First-principles data

Compound & Space group & Case & Method & Remark & Computed band gap [eV] \\
\hline
trigonal BaIrGaO₆ & P312, no. 149 & (112̄0) slab, 10.4 Å film & DFT-r2SCAN & doubtful: the gap is so narrow that the bands may be crossed or inverted & 0.06 \\
rhombohedral GeSi₆C & R3m, no. 160 & (112̄0) slab, 3.7 Å film & DFT-HSE06 & - & 1.07 \\
monoclinic FeNiSe₄ & P2₁/c, no. 14 & - & DFT-PBEsol & - & 0.00 \\
Hf3TaRh2 & P4/mmm & (110) surface, 6.9 Å film & DFT-r2SCAN & - & 0.00 \\